splitting of surface-bound WOCl₄ into adsorbed WCl₄ and one oxygen adatom on the silicon-terminated (112) face of tetragonal WSi₂ precovered with 18.5 tungsten atoms per square nanometer, 1.24 nm² cell; rev-vdW-DF2 (remark: the barrier may be far too high, as the path may not begin at the reactant's lowest pose; the saddle has no imaginary mode on a rigid slab; the layer is metastable; further bonds break past the saddle); W-O distance in the transition state (breaking bond): 2.65 Å; net Bader charge on the adsorbate in the transition state: -2.00 e; zero-point correction to the forward barrier: -0.01 eV